| Crystal | Symmetry | Theory | Result |
|---|---|---|---|
| 2H-NbSe₂ | - | r2SCAN+DMFT on the frontier bands at 600 K | instantaneous local moment along one axis by DMFT on the frontier bands 0.96 μB |
| Ac₄Mn₃PdO₁₂ | R3̄ | r2SCAN+U | net magnetic moment 0.00 μB per atom |
| LaCu5Si | P3 | r2SCAN | volume 15.9 Å³ per atom |
| Mg2SeBr2 | R-3m | r2SCAN+rVV10 | shear modulus 17 GPa; Young's modulus 43 GPa |